Computed values

When trigonal ordered Cd₀.₅Zn₀.₅O (P3m1, #156) is calculated with DFT (r2SCAN), the bulk modulus is 120 GPa.